* Mo(110), with half a layer of O in threefold hollows (2×1), surface Mo atom (bonded to O and 10 Mo, and to O of the adsorbate; 1.0 Å below the adsorbate-free surface's top heavy atom) beside intact adsorbed benzaldehyde, coverage 0.89 per nm²: r²SCAN on r²SCAN+rVV10 geometries Bader charge of Mo (ground state) 0.68 e, Bader charge of Mo (with the core hole, counting its charge) 0.23 e